DFT results

Task: estimate the WC result for Ba10CaLa [I4/mmm] (remark: doubtful: it includes the strain energy of another functional's geometry).
Answer: energy of mixing from Ba5Ca and Ba5La in the P4/mmm structure -3.298 meV/atom